DFT results

Task: estimate the LDA result for NaAuC2 (space group P4/mmm, #123).
Answer: calculated E_gap 0.89 eV

Q: What does GW (G₀W₀@HSE06) give for AuAlSe2 (space group I-42d, #122)?
A: The calculated E_gap is 1.40 eV.

Task: estimate the r2SCAN result for the (11-20) facet of Pt2AuCu (space group P6_3/mmc, #194) (d_slab = 6.9 Å).
Answer: calculated E_gap 0.00 eV

Q: What does HISS give for the (100) surface of Y2ScGe2 (space group P4/mbm) (3.6 Å film)?
A: The calculated E_gap is 0.00 eV.

Q: What does PBEsol give for TiTaC (space group P3m1)?
A: The calculated E_gap is 0.00 eV.

Task: estimate the HSE03 result for the (10-10) facet of Ba2NF (space group R-3m, #166) (d_slab = 3.4 Å) (remark: doubtful: the gap is so narrow that the bands may be crossed or inverted).
Answer: calculated E_gap 0.10 eV

Q: What does HSE03 give for the (110) facet of Hf3Zr6N (space group Cmc2_1, #36) (d_slab = 8.3 Å)?
A: The calculated E_gap is 0.00 eV.

Q: What does PBEsol give for Hf2NbZr3GeSi2 (space group Amm2, #38)?
A: The calculated E_gap is 0.00 eV.

Q: What does r2SCAN+SOC give for the (110) surface of La2ZnIn (space group P4/mmm) (5.3 Å film)?
A: The calculated E_gap is 0.00 eV.

Q: What does N12 give for the (010) surface of Ta5Co (space group Cmmm) (13.3 Å film)?
A: The calculated E_gap is 0.00 eV.

Task: estimate the LDA result for the (10-10) facet of ScAgSe2 (space group P-3m1, #164) (d_slab = 16.7 Å).
Answer: calculated E_gap 0.71 eV

Q: What does BLYP give for AlZrSe (space group P4/nmm, #129)?
A: The calculated E_gap is 0.00 eV.